We ran GGA-PBEsol on the Li-Rh-Zn-Pb compound Li4Rh2ZnPb (space group R3m) and found that its a is 4.338 Å, its c lattice constant is 21.19 Å, its crystal density is 7.302 g/cc and its average nearest-neighbor distance ⟨dNN⟩ is 2.552 Å.